[r²SCAN+rVV10] Ba2Zn3I (#166): calculated density = 5.01 g/cm3, decomposition energy ΔEd (compound minus competing phases) = 78 meV/atom, energy of cohesion = 2.48 eV/atom, DOS at the Fermi level = 0.65 per eV per atom
[r2SCAN] Li4TlTe3 (#123): calculated density = 4.89 g/cm3, decomposition energy ΔEd (compound minus competing phases) = 86 meV/atom, energy of cohesion = 2.78 eV/atom
[r2SCAN] Mg2PtSi (#194): calculated density = 6.69 g/cm3, decomposition energy ΔEd (compound minus competing phases) = -12 meV/atom, energy of cohesion = 4.11 eV/atom, DOS at the Fermi level = 0.20 per eV per atom
[r2SCAN] Li6Cu8Al15 (P-3m1): calculated density = 4.03 g/cm3, decomposition energy ΔEd (compound minus competing phases) = 43 meV/atom, energy of cohesion = 3.46 eV/atom, DOS at the Fermi level = 0.21 per eV per atom
[r²SCAN+rVV10] BaI2 (P-3m1): calculated density = 4.23 g/cm3, energy of cohesion = 3.70 eV/atom; vs expt.: BaI2 (C23, Pnma): density = 5.15 g/cm³; BaI2 (Pnma): cohesive energy = 236.3 kcal/mol, or 3.416 eV per atom
[r²SCAN+D4] Si2(CN2)N2 (#41): calculated density = 2.25 g/cm3, decomposition energy ΔEd (compound minus competing phases) = 99 meV/atom
[r2SCAN] Th2Bi (#139): calculated density = 11.62 g/cm3, energy of cohesion = 5.23 eV/atom, DOS at the Fermi level = 0.721 per eV per atom
[r²SCAN+rVV10] NdCdOBr3 (#166): calculated density = 5.47 g/cm3, decomposition energy ΔEd (compound minus competing phases) = 37 meV/atom
[r2SCAN] Sr2PdH3 (Immm): calculated density = 4.67 g/cm3, decomposition energy ΔEd (compound minus competing phases) = 95 meV/atom, energy of cohesion = 3.01 eV/atom, DOS at the Fermi level = 0.20 per eV per atom
[r²SCAN+rVV10] Cs2I5Br (Cm): calculated density = 4.44 g/cm3, decomposition energy ΔEd (compound minus competing phases) = 70 meV/atom, energy of cohesion = 2.23 eV/atom
[r²SCAN+rVV10] NaBe4AlP4 (#119): calculated density = 2.21 g/cm3, decomposition energy ΔEd (compound minus competing phases) = 89 meV/atom, energy of cohesion = 3.88 eV/atom
[r²SCAN+rVV10] CaHgOCl2 (#12): calculated density = 5.00 g/cm3, energy of cohesion = 3.55 eV/atom
[r2SCAN] SrZnO2 (#62): calculated density = 5.59 g/cm3, decomposition energy ΔEd (compound minus competing phases) = -16 meV/atom, energy of cohesion = 4.56 eV/atom
[r2SCAN] Li2ZnF4 (#12): calculated density = 3.24 g/cm3, decomposition energy ΔEd (compound minus competing phases) = 28 meV/atom, energy of cohesion = 4.04 eV/atom
[r²SCAN+rVV10] HfWAs4 (Cm): calculated density = 10.09 g/cm3, decomposition energy ΔEd (compound minus competing phases) = 9 meV/atom, energy of cohesion = 5.03 eV/atom, DOS at the Fermi level = 0.02 per eV per atom
[r2SCAN] Rh3InC (#221): calculated density = 10.59 g/cm3, DOS at the Fermi level = 0.174 per eV per atom
[r²SCAN+rVV10] ZrAs (Fm-3m): calculated density = 6.84 g/cm3, decomposition energy ΔEd (compound minus competing phases) = 66 meV/atom, energy of cohesion = 5.80 eV/atom, DOS at the Fermi level = 0.50 per eV per atom
[PBE] Mo2BC (#63): calculated density = 8.56 g/cm3, decomposition energy ΔEd (compound minus competing phases) = 50 meV/atom, energy of cohesion = 6.95 eV/atom, DOS at the Fermi level = 0.37 per eV per atom; vs expt.: density = 8.74 g/cm³ (from unit cell)
[r²SCAN+rVV10] LiSnBr3 (#161): calculated density = 4.22 g/cm3, decomposition energy ΔEd (compound minus competing phases) = 25 meV/atom, energy of cohesion = 3.08 eV/atom
[PBEsol] YCuPb (#186): calculated density = 9.17 g/cm3, DOS at the Fermi level = 0.15 per eV per atom
[r²SCAN+rVV10] Ca2SnSe4 (#65): calculated density = 4.33 g/cm3, decomposition energy ΔEd (compound minus competing phases) = 51 meV/atom, energy of cohesion = 4.15 eV/atom
[r²SCAN+rVV10] SnAs (#221): calculated density = 7.22 g/cm3, decomposition energy ΔEd (compound minus competing phases) = 360 meV/atom, energy of cohesion = 3.00 eV/atom, DOS at the Fermi level = 0.53 per eV per atom
[r²SCAN+rVV10] SrO2 (#139): calculated density = 4.83 g/cm3, decomposition energy ΔEd (compound minus competing phases) = -114 meV/atom, energy of cohesion = 4.71 eV/atom; vs expt.: density = 4.78 g/cm³
[r²SCAN+rVV10] PbPdTe (#198): calculated density = 9.92 g/cm3, decomposition energy ΔEd (compound minus competing phases) = 39 meV/atom, energy of cohesion = 3.74 eV/atom, DOS at the Fermi level = 0.30 per eV per atom